{"formula": "Ta segregant at the Al-terminated Rh(111)/α-Al2O3(0001) coincidence interface", "case": "most stable site, one solute atom per 0.75 nm², matched at 3:1 surface cells, rotated by 30°, Al2O3 strained by -2.2% and -2.2%", "xc": "r2SCAN meta-GGA", "remark": "an idealized interface, with no sites tried inside the Al2O3; the host has moments that may be an artifact", "r_min(Ta–Rh) measured from the solute [Å]": 2.64, "Voronoi cell volume of the Ta solute [Å^3]": 13.6}